Y5Ge3 on Si(001) by r²SCAN -> energy per unit interface area 0.33 J m-2
WSTe/MoSe<sub>2</sub> vdW heterojunction by r²SCAN+rVV10 with HSE06 band edges -> conduction band discontinuity ΔE<sub>c</sub> (positive if higher in WSTe) 0.776 eV
Lu<sub>2</sub>O<sub>3</sub>(110) (Ia-3)/CdS(110) (F-43m) interface by r²SCAN+rVV10 -> W<sub>sep</sub> 0.79 J m-2, shortest nearest-neighbour distance across the interface 2.22 angstrom, dipole potential step across the interface -1.59 eV
In0.5625Al0.4375As0.9375Sb0.0625/AlAs0.4375Sb0.5625 on InP(001) by HSE06 + SOC -> conduction band discontinuity ΔE<sub>c</sub> (positive if higher in AlAs<sub>0.4375</sub>Sb<sub>0.5625</sub>) 0.512 eV, valence band discontinuity ΔE<sub>v</sub> (positive if higher in In<sub>0.5625</sub>Al<sub>0.4375</sub>As<sub>0.9375</sub>Sb<sub>0.0625</sub>) -0.204 eV, computed energy gap of In<sub>0.5625</sub>Al<sub>0.4375</sub>As<sub>0.9375</sub>Sb<sub>0.0625</sub> 1.171 eV, computed energy gap of AlAs<sub>0.4375</sub>Sb<sub>0.5625</sub> 1.480 eV
amorphous P<sub>0.8</sub>Si<sub>0.2</sub>O<sub>2.4</sub>/GaN interface by dielectric-dependent PBE0 (remark: a learned potential made the glass) -> computed E<sub>g</sub> (insulator) 9.285 eV
P63/mmc Ti2AlN(0001) on P-43m Cu3NbS4(110) by r²SCAN+rVV10 with HSE06 band edges (remark: this method failed a lab check: a barrier's change between two metals on one substrate) -> Schottky barrier height for electrons 0.62 eV, Schottky barrier height for holes 1.96 eV
Se in place of Ge or Si at the interface of Si0.75Ge0.25 on Si(110), 0.6×10¹⁴ per cm² by r²SCAN (remark: the alloy is an ordered stand-in) -> solute segregation energy ΔE<sub>seg</sub> referenced to a bulk-like site in Si -0.07 eV, energy to transfer the dopant from the Si<sub>0.75</sub>Ge<sub>0.25</sub> interior to the interface 0.02 eV
Sn(100) on Li2O(110) (antifluorite structure) by r²SCAN+rVV10 -> interfacial separation 2.66 angstrom
Pt3In on Ge(110) by r²SCAN -> energy per unit interface area -0.09 J m-2
Ru on amorphous HfO<sub>2</sub> by r²SCAN (remark: a learned potential made the glass) -> electrode work function (WF) after interface cleavage 4.501 eV, unrelaxed W<sub>sep</sub> 2.029 J m-2
amorphous Al<sub>0.6</sub>Hf<sub>0.4</sub>O<sub>1.24</sub>N<sub>0.31</sub>/GaN interface by r²SCAN with hybrid band edges (remark: a learned potential made the glass) -> valence-edge offset (hole barrier) 0.232 eV
SnO<sub>2</sub>(110) (P4<sub>2</sub>/mnm) covered by Zn(0001) (P6<sub>3</sub>/mmc) by r²SCAN+rVV10 with HSE06 band edges (remark: this method failed a lab check: a barrier's change between two metals on one substrate) -> Schottky barrier height for electrons -0.25 eV, Schottky barrier height for holes 3.10 eV
In<sub>0.125</sub>Ga<sub>0.875</sub>As<sub>0.8125</sub>P<sub>0.1875</sub>/Al<sub>0.6875</sub>Ga<sub>0.3125</sub>As<sub>0.875</sub>P<sub>0.125</sub> interface on a (001) GaAs substrate by HSE06 + SOC -> conduction band discontinuity ΔE<sub>c</sub> (positive if higher in Al<sub>0.6875</sub>Ga<sub>0.3125</sub>As<sub>0.875</sub>P<sub>0.125</sub>) 0.258 eV, valence band discontinuity ΔE<sub>v</sub> (positive if higher in In<sub>0.125</sub>Ga<sub>0.875</sub>As<sub>0.8125</sub>P<sub>0.1875</sub>) 0.389 eV, computed energy gap of In<sub>0.125</sub>Ga<sub>0.875</sub>As<sub>0.8125</sub>P<sub>0.1875</sub> 1.302 eV, computed energy gap of Al<sub>0.6875</sub>Ga<sub>0.3125</sub>As<sub>0.875</sub>P<sub>0.125</sub> 1.949 eV
GeS<sub>2</sub>(001) (P2<sub>1</sub>/c)/BaS<sub>3</sub>(101) (P-42<sub>1</sub>m) stack by r²SCAN+rVV10 with HSE06 band edges -> valence band discontinuity ΔE<sub>v</sub> (positive if higher in GeS<sub>2</sub>) -2.04 eV, conduction band discontinuity ΔE<sub>c</sub> (positive if higher in GeS<sub>2</sub>) -1.04 eV
F-43m ZnSe(110) on F-43m CuBr(110) by r²SCAN+rVV10 with dielectric-dependent hybrid r²SCAN band edges (remark: not checked against measurements) -> valence band discontinuity ΔE<sub>v</sub> (positive if higher in ZnSe) -0.36 eV, conduction band discontinuity ΔE<sub>c</sub> (positive if higher in ZnSe) -0.28 eV
Cu(111)/Ti-terminated Ti<sub>2</sub>AlN(0001) (211 MAX structure) interface by r²SCAN+rVV10 -> W<sub>sep</sub> 4.39 J m-2, adhesion work (no more than twice the surface energy of the metal) 3.71 J m-2, wetting angle 0 deg, interfacial separation 2.21 angstrom
I-42d MgGeAs2(100) on I-42d ZnGeAs2(100), fit 2 by HSE (remark: not checked against measurements) -> valence band discontinuity ΔE<sub>v</sub> (positive if higher in MgGeAs<sub>2</sub>) -0.38 eV, conduction band discontinuity ΔE<sub>c</sub> (positive if higher in MgGeAs<sub>2</sub>) 0.10 eV
MoIr<sub>3</sub> on SiGe(100) by r²SCAN with HSE06 band edges (remark: this method failed its lab check) -> Schottky barrier height for electrons 0.79 eV, Schottky barrier height for holes 0.24 eV
Ni(111)/MoSi<sub>2</sub>(001) (molybdenum disilicide structure) interface by r²SCAN+rVV10 -> interfacial separation 1.76 angstrom
monolayer ZrSe2 on Os(0001) by r²SCAN+rVV10 (remark: the sheet didn't stay whole) -> unrelaxed work of adhesion 1.917 J m-2, interfacial spacing 2.302 angstrom, contact work function 5.401 eV, VL shift on addition of the two-dimensional layer -0.421 eV
Cs<sub>2</sub>PtC<sub>2</sub>(10-10) (P-3m1)/LaScO<sub>3</sub>(100) (Pnma) interface by r²SCAN+rVV10 -> W<sub>sep</sub> 0.36 J m-2, shortest nearest-neighbour distance across the interface 2.86 angstrom, dipole potential step across the interface -1.23 eV
Cmc21 Si2N2O(110) on R-3c RhF3(01-12) by r²SCAN+rVV10 with HSE06 band edges -> valence band discontinuity ΔE<sub>v</sub> (positive if higher in Si<sub>2</sub>N<sub>2</sub>O) 0.36 eV, conduction band discontinuity ΔE<sub>c</sub> (positive if higher in Si<sub>2</sub>N<sub>2</sub>O) 3.80 eV
Amm2 BaTiO3(010) on P213 ZrOS(110) by r²SCAN+rVV10 with HSE06 band edges -> valence band discontinuity ΔE<sub>v</sub> (positive if higher in BaTiO<sub>3</sub>) -1.94 eV, conduction band discontinuity ΔE<sub>c</sub> (positive if higher in BaTiO<sub>3</sub>) -1.90 eV
P63/mmc Ti3Al(10-10) on F-43m InAs(110) by r²SCAN+rVV10 -> shortest nearest-neighbour distance across the interface 2.42 angstrom, dipole potential step across the interface -0.27 eV
NaTaO<sub>3</sub>/AgSb<sub>0.5</sub>Ta<sub>0.5</sub>O<sub>3</sub> interface on a (001) NaTaO<sub>3</sub> substrate by a dielectric-dependent hybrid + SOC -> valence band discontinuity ΔE<sub>v</sub> (positive if higher in NaTaO<sub>3</sub>) -0.758 eV, computed energy gap of NaTaO<sub>3</sub> 4.481 eV, computed energy gap of AgSb0.5Ta0.5O3 3.767 eV
Sn(100) (I4<sub>1</sub>/amd)/Bi<sub>2</sub>O<sub>2</sub>Se(101) (I4/mmm) interface by r²SCAN+rVV10 (remark: this method failed a lab check: work of separation) -> W<sub>sep</sub> 0.57 J m-2
Co(0001) on MoO2(100) (tugarinovite structure) by r²SCAN+rVV10 (remark: this method failed its lab check) -> W<sub>sep</sub> 1.92 J m-2, adhesion work (no more than twice the surface energy of the metal) 1.92 J m-2, wetting angle 104 deg
VP(10-10) (P6<sub>3</sub>/mmc)/CoAl(100) (Pm-3m) interface by r²SCAN+rVV10 -> W<sub>sep</sub> 4.95 J m-2, shortest nearest-neighbour distance across the interface 2.13 angstrom, contact potential 0.55 eV
TaN(10-10) (P-6m2)/CuInTe<sub>2</sub>(001) (I-42d) interface by r²SCAN+rVV10 -> shortest nearest-neighbour distance across the interface 2.16 angstrom, dipole potential step across the interface -0.12 eV
Ru(0001)/La<sub>2</sub>SiO<sub>5</sub>(−101) (X1 oxyorthosilicate structure) interface by r²SCAN+rVV10 with HSE06 band edges -> Schottky barrier height for electrons 2.80 eV
HfGe2 on InAlP2(001) by r²SCAN with HSE06 band edges (remark: this method failed a lab check: a barrier's change between two contacts on one III–V crystal; this method failed a lab check: a barrier's change between two nitrides or other such compounds on Si or Ge) -> Schottky barrier height for electrons 1.14 eV, Schottky barrier height for holes 1.09 eV
IrTe<sub>2</sub> on GaN(10-10) by r²SCAN with HSE06 band edges (remark: this method failed its lab check) -> Schottky barrier height for electrons 1.50 eV, Schottky barrier height for holes 1.65 eV